dissociation of adsorbed AlHCl into AlCl* and H* on Al-terminated ZrAl₃(110) (D0₂₃ structure) by r2SCAN+rVV10//rev-vdW-DF2 (remark: the same calculation in rev-vdW-DF2 missed its lab check) -> energy barrier for the surface reaction from the adsorbed initial state 0.31 eV